Simulation summary

With r²SCAN, we obtain for LuTaOs4Sn2 (space group P4/mmm) a calculated density of 16.78 g/cm^3, an energy relative to the most stable decomposition products of 129 meV atom⁻¹, a cohesion energy of 6.57 eV/atom and a density of states at the Fermi level of 0.01 per eV per atom.

With r2SCAN+rVV10, we obtain for cuprite (copper(I) oxide) a calculated density of 6.28 g/cm^3 and a cohesion energy of 4.19 eV/atom. As measured, it has a density of 6 g/cm³ (cubic, 298 K) and a cohesive energy of 1094.4 kJ/mol (298.15 K, atomisation enthalpy at 298 K).

Calculations on RbSrBr₃ (space group Cmcm) with r²SCAN yield a calculated density of 3.68 g/cm^3, an energy relative to the most stable decomposition products of 6 meV atom⁻¹ and a cohesion energy of 3.57 eV/atom.

Calculations on hexagonal-diamond Ge (space group P63/mmc) with r²SCAN yield a calculated density of 5.28 g/cm^3, an energy relative to the most stable decomposition products of 16 meV atom⁻¹ and a cohesion energy of 3.86 eV/atom. Measurements on Ge (Fd-3m) find a cohesive energy of 377 kJ/mol, or 3.91 eV per atom (atomisation enthalpy). Measurements on Ge (diamond, Fd-3m) find a density of 5.36 g/cm³ (293 K).

With r²SCAN, we obtain for Th2V3Tc (space group R-3m) a calculated density of 10.20 g/cm^3, an energy relative to the most stable decomposition products of 237 meV atom⁻¹, a cohesion energy of 5.33 eV/atom and a density of states at the Fermi level of 0.89 per eV per atom.

With r²SCAN, we obtain for Al₃C₂ (space group C2/c) a calculated density of 2.90 g/cm^3, an energy relative to the most stable decomposition products of 34 meV atom⁻¹, a cohesion energy of 5.37 eV/atom and a density of states at the Fermi level of 0.02 per eV per atom.

With PBEsol, we obtain for La₂BeGeSiB (space group P6₃mc) a calculated density of 5.96 g/cm^3, an energy relative to the most stable decomposition products of 126 meV atom⁻¹ and a density of states at the Fermi level of 0.60 per eV per atom.

Calculations on bismuth uranate (Bi₂UO₆) (space group Pca2₁) with r²SCAN yield a calculated density of 9.05 g/cm^3, an energy relative to the most stable decomposition products of -43 meV atom⁻¹ and a cohesion energy of 5.24 eV/atom.